Calculated properties

low-density amorphous structure of InGaZnO4 at 5.24 grams per cubic centimetre, O atom (bonded to 2 Ga and 1 Zn; 2.35 Å from the defect) at an O vacancy holding two H (charge +2; as one H on metal and a hydroxyl; the missing O was bonded to 2 In and 1 Ga; nearest metals Ga at 1.8 Å, In at 2.3 Å, In at 2.4 Å, Ga at 3.2 Å and In at 3.4 Å)
functional: LAK on r2SCAN geometries
remark: such values missed their lab check; a learned potential made the glass
¹⁷O quadrupolar coupling constant C_Q: 4.67 MHz